Simulation summary

AuF6Na in No. 148; BEEF-vdW; lowest optical phonon at the zone centre (negative if imaginary) -76.26 cm⁻¹
HgKLiSe2 in No. 119; PBEsol; lowest optical phonon at the zone centre (negative if imaginary) 56.99 cm⁻¹
BaBiHMg in No. 156; PBEsol; lowest optical phonon at the zone centre (negative if imaginary) 76.61 cm⁻¹; mean electronic relative permittivity 10.66; long-wavelength refractive index (mean over directions) 3.265
CGeSi10 in No. 156, +1.5% biaxial (11-20) strain at constant perpendicular cell length; GFN1-xTB (tight binding); lowest optical phonon at the zone centre (negative if imaginary) 43.09 cm⁻¹
AlB2-type B2Zr, under +1.5% shear between [0001] and [1-100]; PET-MAD-S 1.6 (machine-learned potential); lowest optical phonon at the zone centre (negative if imaginary) 415.6 cm⁻¹
Br6NaRh in No. 148; WC; lowest optical phonon at the zone centre (negative if imaginary) 59.70 cm⁻¹
Br2I2Sn in No. 15, P = 1.5 GPa; r2SCAN+D3(BJ); lowest optical phonon at the zone centre (negative if imaginary) 25.38 cm⁻¹
La2N in P4/mmm; SevenNet-0 (machine-learned potential); lowest optical phonon at the zone centre (negative if imaginary) 59.82 cm⁻¹
NbSe4Y in No. 15; PBEsol; lowest optical phonon at the zone centre (negative if imaginary) 41.43 cm⁻¹
CuPt2W in No. 47; PET-OMat-S (machine-learned potential); lowest optical phonon at the zone centre (negative if imaginary) 92.95 cm⁻¹
Bi2SnZn in No. 122, under uniaxial strain of -0.75% in the [001] direction; r2SCAN; lowest optical phonon at the zone centre (negative if imaginary) 30.09 cm⁻¹
CuSiAsS in R3m; r2SCAN; lowest optical phonon at the zone centre (negative if imaginary) 77.47 cm⁻¹
In2NiPd in No. 225; HSE06; lowest optical phonon at the zone centre (negative if imaginary) 99.93 cm⁻¹
W2Cu in P-3m1; BEEF-vdW; lowest optical phonon at the zone centre (negative if imaginary) 66.49 cm⁻¹
Ba2CdO3 in C2/c, on the lattice of Ba2ZnO3; r2SCAN; lowest optical phonon at the zone centre (negative if imaginary) 41.77 cm⁻¹; mean electronic relative permittivity 4.281; long-wavelength refractive index (mean over directions) 2.069
Rh2Ta in No. 65, +0.8% (001) biaxial strain; r2SCAN; lowest optical phonon at the zone centre (negative if imaginary) 86.07 cm⁻¹